Calculated properties

Within r²SCAN, the (110) surface of NiCuZn2 (Pmmm) (4.2 Å film) (remark: doubtful: it includes the strain energy of another functional's geometry) is found to have a surface energy per unit area of 1.4 J/m^2.